Calculated properties

cubic Ta4Si3(211) surface (#220) / r2SCAN / surface energy per unit area: 2.1 J m⁻²
tetragonal Y2BeAl2O7(100) surface (#113) / r2SCAN / surface energy per unit area: 1.4 J m⁻²
triclinic Y2Zr2O7(10-2) surface (#1) / r2SCAN / surface energy per unit area: 1.0 J m⁻²
wurtzite LiCl(10-10) surface / r2SCAN / surface energy per unit area: 0.2 J m⁻²
orthorhombic Cr2GeN(021) surface (#63) / r2SCAN / surface energy per unit area: 1.1 J m⁻²
AgGaS2 (P3m1), (11-20) surface / r2SCAN / surface energy per unit area: 0.3 J m⁻²
monoclinic MgB12H9(111) surface (#12) / r2SCAN (remark: perhaps lowered by a distortion) / surface energy per unit area: 0.7 J m⁻²
rhombohedral Bi6IrO12(11-20) surface (#148) / r2SCAN / surface energy per unit area: 0.3 J m⁻²
rhombohedral Sc3VO6(12-32) surface (#148) / r2SCAN / surface energy per unit area: 1.6 J m⁻²
tetragonal BaSr2Tc2O7(001) surface (#139) / r2SCAN / surface energy per unit area: 0.8 J m⁻²
tetragonal Co2ZnSi(001) surface (#123) / r2SCAN / surface energy per unit area: 2.0 J m⁻²
Ca3As2 (R-3c), (10-14) surface / r2SCAN / surface energy per unit area: 0.7 J m⁻²
monoclinic Co3NiAlSi3(10-2) surface (#4), no spin / r2SCAN / surface energy per unit area: 2.2 J m⁻²
orthorhombic LiZn2ScS4(010) surface (#31) / r2SCAN+rVV10 / surface energy per unit area: 0.6 J m⁻²
hexagonal AlTiMo3N6(10-12) surface (#182) / PBEsol / surface energy per unit area: 2.0 J m⁻²
cubic Hf3Ni8Zn5(211) surface (#221), no spin / PBEsol / surface energy per unit area: 2.1 J m⁻²
orthorhombic TaMn6Pd(111) surface (#38) / r2SCAN / surface energy per unit area: 1.8 J m⁻²
tetragonal Sc3Nb2Fe8Zn2(001) surface (#82) / r2SCAN / surface energy per unit area: 2.1 J m⁻²
orthorhombic Sc3Co4Pd2In2Sn(110) surface (#71) / r2SCAN / surface energy per unit area: 1.7 J m⁻²
cubic Fe2TiSb(111) surface (#225) / r2SCAN / surface energy per unit area: 1.5 J m⁻²
orthorhombic GeS2(130) surface (#72) / r2SCAN / surface energy per unit area: 0.0 J m⁻²
rhombohedral InTaF6(0001) surface (#148) / r2SCAN / surface energy per unit area: 0.1 J m⁻²
tetragonal CuAlBPN4(110) surface (#82) / r2SCAN (remark: may be polar) / surface energy per unit area: 2.2 J m⁻²
orthorhombic SmAsS(100) surface (#62) / r2SCAN / surface energy per unit area: 0.6 J m⁻²